Computed values

Task: estimate the r2SCAN result for Cs2K2Cd4AsP3 in Cm (at 1 GPa).
Answer: atomic volume 30 Å3/atom